{"compound": "α-cristobalite SiO2(101) surface with 4.9 single silanol groups per nm²", "system": "band of the O-H stretch of OH bonded to Hf and Si (one mode per cell) at the reacting site after the step O-HfCl3* + O → O-HfOCl2* + Cl (earlier: HfCl4 binds at O-H and loses Cl as HCl), 1.6 nm² cell", "method": "PBEsol", "remark": "the product may have lower forms", "mean length of the stretching bonds [Å]": 0.982}